According to PBE, rock salt AlAs has a mass per unit volume of 4.536 g/cc, a mean nearest-neighbour distance of 2.652 angstrom, an a of 5.304 angstrom and a mean bond length between the Al site and its 6 nearest neighbours of 2.652 angstrom. Experiment gives AlAs (phase not stated) a density of 3760 kg/m³ (4 K).
According to PBEsol, fluorite TiO2 has a mass per unit volume of 4.865 g/cc, a mean nearest-neighbour distance of 2.069 angstrom, an a of 4.777 angstrom and a mean bond length between the Ti site and its 8 nearest neighbours of 2.069 angstrom. Experimentally, TiO2 (tetragonal) has a density of 4.23 g/cm³ (298 K).
According to rVV10, trigonal ScGe2SbS5 [P3m1] has a mass per unit volume of 3.925 g/cc, a mean nearest-neighbour distance of 2.657 angstrom, an a of 3.863 angstrom, a c-axis lattice parameter of 15.46 angstrom and an average first-shell bond length around the S site of 2.709 angstrom.
At the PBE level, orthorhombic ZrTiSi2 [Cmmm] shows a mass per unit volume of 4.945 g/cc, a mean nearest-neighbour distance of 2.649 angstrom, an a of 3.784 angstrom, a unit-cell edge length b of 4.537 angstrom, a c-axis lattice parameter of 7.638 angstrom and a mean bond length between the Zr site and its 12 nearest neighbours of 2.922 angstrom.
According to PBEsol, trigonal Mg4SSeTe2 [P3m1] has a mass per unit volume of 3.373 g/cc, a mean nearest-neighbour distance of 2.598 angstrom, an a of 4.338 angstrom, a c-axis lattice parameter of 14.00 angstrom and a mean bond length between the Mg site and its 4 nearest neighbours of 2.653 angstrom.
At the LDA level, cubic LiZnN [F-43m] shows a mass per unit volume of 5.199 g/cc, a mean nearest-neighbour distance of 2.077 angstrom, an a of 4.796 angstrom and a mean bond length between the N site and its 8 nearest neighbours of 2.077 angstrom. When it is measured, the density is 4.61 g/cm³ (antifluorite type) and a = 4.877 Å (C1_b, ordered).
At the PBE level, cubic BaF2 [Fm-3m] (+0.8% uniaxial strain along [111]) shows a mass per unit volume of 4.781 g/cc, a first-shell Ba bond distance (max.) of 2.717 angstrom and an avg. transverse strain εT of -0.245 %. In the lab, unstrained BaF2 (CaF2 type, Fm-3m) shows a density of 4.893 g/cm³.
According to PBEsol, NiSi2 [Fm-3m] (-1% uniaxial strain along [110]) has a mass per unit volume of 4.888 g/cc, a mean nearest-neighbour distance of 2.328 angstrom, a smallest first-neighbour distance of silicon of 2.328 angstrom, a first-shell Si bond distance (max.) of 2.335 angstrom and an avg. transverse strain εT of 0.353 %. In experiments on unstrained NiSi2 (C1, Fm-3m), the density is 4.859 g/cm³ (X-ray).
According to PBE, trigonal YAlN2 [P3m1] has a mass per unit volume of 4.159 g/cc, a mean nearest-neighbour distance of 2.012 angstrom, an a of 3.468 angstrom, a c-axis lattice parameter of 11.03 angstrom and a mean bond length between the Y site and its 4 nearest neighbours of 2.211 angstrom.
At the LDA level, tetragonal PtAg2Au3 [P4mm] shows a mass per unit volume of 17.23 g/cc, a mean nearest-neighbour distance of 2.811 angstrom, an a of 2.826 angstrom, a c-axis lattice parameter of 12.09 angstrom and an average first-shell bond length around the Au site of 2.911 angstrom.
According to PBEsol, monoclinic HfVTi2O8 [P2] has a mass per unit volume of 5.324 g/cc, a mean nearest-neighbour distance of 1.920 angstrom, an a of 5.376 angstrom, a unit-cell edge length b of 5.387 angstrom, a c-axis lattice parameter of 5.568 angstrom and a β angle of the conventional unit cell of 118.8 degrees.
At the r²SCAN level, Cu2HN [R3m] shows a mass per unit volume of 6.147 g/cc, a mean nearest-neighbour distance of 1.515 angstrom, an a of 3.598 angstrom, a c-axis lattice parameter of 10.27 angstrom and an average first-shell bond length around the Cu site of 2.366 angstrom.
At the rev-vdW-DF2 level, tetragonal InScPI [P4mm] (at 4.5 GPa) shows a mass per unit volume of 5.771 g/cc, a mean nearest-neighbour distance of 2.908 angstrom, a smallest first-neighbour distance of iodine of 3.170 angstrom, a first-shell I bond distance (max.) of 3.170 angstrom and a relative volume change of -23.77 %.
At the LDA level, zinc blende SnGe shows a mass per unit volume of 5.749 g/cc, a mean nearest-neighbour distance of 2.618 angstrom, an a of 6.047 angstrom and a smallest separation between any tin atom and another atom of 2.618 angstrom.
According to PBEsol, orthorhombic GaInSb2 [Ima2] has a mass per unit volume of 5.629 g/cc, a mean nearest-neighbour distance of 2.697 angstrom, an a of 8.940 angstrom, a unit-cell edge length b of 8.949 angstrom and a c-axis lattice parameter of 12.63 angstrom.
At the PBEsol level, hexagonal Sc2GaN3 [P-6m2] shows a mass per unit volume of 4.484 g/cc, a mean nearest-neighbour distance of 2.079 angstrom, an a of 3.600 angstrom, a c-axis lattice parameter of 13.31 angstrom and a mean bond length between the Sc site and its 4 nearest neighbours of 2.109 angstrom.